Simulation summary

We ran harmonic transition-state theory on r2SCAN+rVV10//rev-vdW-DF2 on the reaction of adsorbed RuF5 with adsorbed SiH3 to form adsorbed RuF4 and SiH3F on Ru(0001) (remark: the same calculation in rev-vdW-DF2 missed its lab check on barriers; a lower path, on which other bonds change too, may exist; a reactant or product has no intact minimum; further bonds break past the saddle) and found that its log₁₀(k1/s⁻¹), forward step, per site with θ = 1 for each adsorbed reactant, T = 200 °C is 1.4, its log₁₀(k1/s⁻¹), forward step, per site with θ = 1 for each adsorbed reactant, T = 300 °C is 3.3 and its log₁₀(k1/s⁻¹), forward step, per site with θ = 1 for each adsorbed reactant, T = 400 °C is 4.6.